{"compound": "Pt3Al", "space_group": "Pm-3m", "system": "(311) surface, 3.5 Å film", "method": "r²SCAN+rVV10", "remark": "doubtful: the cells may differ in a second way, such as a distortion that only some of them made, so their differences needn't come from the stated change", "work function φ [eV]": 5.20}
{"compound": "Ti5Mn4Co", "space_group": "P4/mmm", "system": "neutral V_Co center, supercell size: 40 atoms", "method": "r2SCAN", "remark": "doubtful: two programs disagree under PBEsol", "density of states N(E) averaged over approximately EF ± 0.4 eV [states/eV per atom]": 0.847, "total spin moment per cell [μ_B]": 11.18, "maximum atom-resolved spin moment [μ_B]": 2.249}
{"compound": "Ga2AlPAs2", "space_group": "P3m1", "system": "neutral V_As center (site 3 of 4), pure-element reservoirs, 48-atom supercell", "method": "PBEsol", "E_form [eV]": 3.62}
{"compound": "yttrium oxide", "system": "film, in (001) orientation,, thickness t ≈ 13 Å", "method": "HISS", "ionization potential (IP) [eV]": 5.16}
{"compound": "Sb6Se6Te2S", "space_group": "Cm", "method": "r²SCAN+D3(BJ)", "volume [Å³ per atom]": 28.1}
{"compound": "VB3", "space_group": "R-3m", "system": "neutral B_i center, 32-atom simulation cell, V-rich chemical potentials", "method": "HSE06", "remark": "doubtful: it includes the strain energy of another functional's geometry", "E_form [eV]": 3.07}
{"compound": "TaNbMo2", "space_group": "Cmm2", "method": "MACE-MPA-0 (machine-learned potential)", "volume [Å³ per atom]": 16.9}
{"compound": "double perovskite MgLa2GeO6", "system": "Cu_Ge center, substituted fraction x = 1/4", "method": "mTASK", "total spin moment per cell [μ_B]": 1, "maximum atom-resolved spin moment [μ_B]": 0.511}